According to hybrid DFT (HSE06), ruthenium in an interstitial position in 4H-SiC (4H stacking, Q = +1 e, electron spin 1/2, symmetry ≈ Cs) has a total spin population on the C atoms of 0.17 electrons, a total spin population on the Ru atoms of 0.55 electrons and a total spin population on the Si atoms of 0.28 electrons.